DFT results

| Formula | Symmetry | Method | Cell volume per atom [Å³/atom] |
|---|---|---|---|
| orthorhombic FeSc2Ge2 | No. 71 | MACE-MPA-0 (machine-learned potential) | 17.4 |